compound  space group  case  functional  remark  result
HfO2  #29  La_Hf–La_Hf  HSE06 hybrid DFT  the host may rearrange around La_Hf–La_Hf(+2)  net spin moment at charge +2 2 Bohr magnetons
alpha-GaN  -  Fe_Ga–Li_Ga  HSE06 hybrid DFT  another spin is within 0.1 eV  net spin moment at charge 0 5 Bohr magnetons
beta-Ga2O3  C2/m  Cl on O's site next to Zn on Ga's site  HSE06 hybrid DFT  -  net spin moment at charge +2 0 Bohr magnetons; net spin moment at charge +1 1 Bohr magnetons; net spin moment at charge 0 0 Bohr magnetons
alpha-quartz SiO2  -  B_Si–Ge_Si  HSE06 hybrid DFT  -  net spin moment at charge 0 1 Bohr magnetons